tungsten molybdenum oxide WMoO5 (C2/m), C2/m order with 71% unlike pairs; PBE; DOS near EF (about ±0.4 eV) 0.320 states/eV per atom